compound  symmetry  system  theory  remark  result  lab value
ZrGeSiN4  Pm  -  LDA  -  direction-averaged hole mass m<sub>h</sub> (harmonic mean) 1.383 m_e  -
trigonal Te  P3121  +0.5% biaxial strain in the (0001) plane  PBE  doubtful: the gap is so narrow that the bands may be inverted  direction-averaged hole mass m<sub>h</sub> (harmonic mean) 0.113 m_e  unstrained Te (P3121): hole mass 0.19 m_e
ordered Hf<sub>0.25</sub>Zr<sub>0.75</sub>S<sub>2</sub>  Pmm2  -  PBEsol  doubtful  direction-averaged hole mass m<sub>h</sub> (harmonic mean) 0.349 m_e  -
TlGaSeTe  P4/mbm  -  AM05  -  direction-averaged hole mass m<sub>h</sub> (harmonic mean) 0.442 m_e  -
W2MoO9  P-3m1  -  r2SCAN  doubtful  direction-averaged hole mass m<sub>h</sub> (harmonic mean) 1.679 m_e  -
LiMg<sub>6</sub>InO<sub>8</sub>  P4/mmm  -  PBE  doubtful  direction-averaged hole mass m<sub>h</sub> (harmonic mean) 1.473 m_e  -
Mg2SnSiN4  Aem2  -  LDA  doubtful: the cell isn't fully relaxed  direction-averaged hole mass m<sub>h</sub> (harmonic mean) 0.971 m_e; ΔE relative to the I-4 configuration 44.69 meV per atom  -
CaTaNbO6  F-43m  -  PBEsol  doubtful  direction-averaged hole mass m<sub>h</sub> (harmonic mean) 1.483 m_e  -
RbCuTiN2  P-4m2  -  PBE  -  direction-averaged hole mass m<sub>h</sub> (harmonic mean) 1.465 m_e  -
CSi<sub>3</sub>O<sub>8</sub>  Cmmm  -  PBEsol  -  direction-averaged hole mass m<sub>h</sub> (harmonic mean) 1.355 m_e  -
PbZn3Se2Te2  Pm  -  LDA  -  direction-averaged hole mass m<sub>h</sub> (harmonic mean) 0.475 m_e  -
ScSi<sub>2</sub>NbO<sub>8</sub>  I-4m2  -2.4% biaxial strain in the (110) plane  PBEsol  -  direction-averaged hole mass m<sub>h</sub> (harmonic mean) 2.268 m_e; ΔE vs. the undeformed cell 13.51 meV per atom; average in-plane stress (σ<sub>xx</sub> + σ<sub>yy</sub>)/2 (tensile > 0) -8.726 GPa  -
ordered Hf<sub>0.5</sub>Zr<sub>0.5</sub>O<sub>2</sub>  P2<sub>1</sub>  -  PBEsol  doubtful  direction-averaged hole mass m<sub>h</sub> (harmonic mean) 2.671 m_e  -
MgCl<sub>2</sub>  P4<sub>2</sub>/mnm  -1% biaxial strain in the (001) plane  PBE+D3  -  direction-averaged hole mass m<sub>h</sub> (harmonic mean) 1.484 m_e; ΔE vs. the undeformed cell 0.932 meV per atom; average in-plane stress (σ<sub>xx</sub> + σ<sub>yy</sub>)/2 (tensile > 0) -0.673 GPa  -
ordered Zr<sub>0.75</sub>Hf<sub>0.25</sub>O<sub>2</sub>  P4/mmm  at 4.5 GPa  r2SCAN  -  direction-averaged hole mass m<sub>h</sub> (harmonic mean) 0.717 m_e  -
LiNbO2  P63/mmc  at 3 GPa  PBE+SOC  -  direction-averaged hole mass m<sub>h</sub> (harmonic mean) 0.667 m_e  -